Task: estimate the r2SCAN result for HfMnBi in P4/nmm.
Answer: E_form -0.04 eV/atom

Task: estimate the r2SCAN+rVV10 result for InGeAsO₆ in P3̄1c.
Answer: E_form -1.76 eV/atom

Task: estimate the r2SCAN result for CaHoTl2 in P4/mmm.
Answer: E_form -0.48 eV/atom

Q: What does r2SCAN+rVV10 give for In₁₀Ga₄Se₂₁ in P31c?
A: The E_form is -0.67 eV/atom.

Task: estimate the r2SCAN+rVV10 result for RbLaSi₂Te₂O₁₂ in C2.
Answer: E_form -2.18 eV/atom

Task: estimate the r2SCAN result for AgScTe2 in Fd-3m.
Answer: E_form -0.87 eV/atom

Task: estimate the r2SCAN+D4 result for Bi6MoO9Cl6 in C2/m.
Answer: E_form -1.56 eV/atom

Q: What does r2SCAN give for Y2Si4N7 in P1?
A: The E_form is -1.46 eV/atom.

Q: What does HSE06+D3 give for Mg3RuI8 in P63mc?
A: The E_form is -0.96 eV/atom.

In the lab, Na2Si2O5 (phase not stated) shows a formation enthalpy of -2473.6 kJ/mol (298 K).
Task: estimate the r2SCAN result for Na₂Si₂O₅ in Pbam.
Answer: E_form -2.62 eV/atom

Task: estimate the r2SCAN result for ordered Na₀.₅Li₀.₅ScHf₂S₆ in C2/m.
Answer: E_form -1.90 eV/atom

Q: What does r2SCAN give for Ru₂GaGe in P4/mmm?
A: The E_form is -0.29 eV/atom.

Q: What does r2SCAN+rVV10 give for ThCu₂As₂ in P3̄m1?
A: The E_form is -0.75 eV/atom.

Q: What does r2SCAN give for GeB2O4 in Pna21?
A: The E_form is -2.16 eV/atom.

Q: What does r2SCAN give for Zn₂₄Se₆S₁₇ in I4̄m2?
A: The E_form is -0.90 eV/atom.

Q: What does r2SCAN give for TlLuZr₂O₆ in R3̄?
A: The E_form is -3.16 eV/atom.